DFT results

Crystal, Symmetry, Case, Theory, Calculated band gap [eV]
IrZrBa, No. 129, "(100) facet, d_slab = 7.0 Å", hybrid DFT (HSE06), 0.0
PdYGe2, No. 63, "(001) facet, d_slab = 4.3 Å", DFT (PBEsol), 0.0